Calculated properties

When O substituting for N (site 3 of 6) in ScAl2B3N6 in Cm (5.56% O) is calculated with hybrid DFT (HSE06), the calculated widest DOS gap near the Fermi level E_F is 1.845 eV, the calculated E_LUMO − E_HOMO is 1.506 eV, the net μ_spin per cell is 1 μB and the largest local spin magnetic moment μ_spin is 0.216 μB.

When rhombohedral RhPtCu2 in R3m is calculated with DFT (PBEsol), the θ_D from elastic constants is 356.5 K.

We ran DFT (r2SCAN) on trigonal HfTiAsP in P-3m1 and found that its density of electronic states g(E) within roughly 0.4 eV on either side of the Fermi level is 0.335 states/eV per atom.

We ran hybrid DFT (HSE06) on trigonal BaCo2F6 in P-31m and found that its formation energy is -3.1 eV per atom.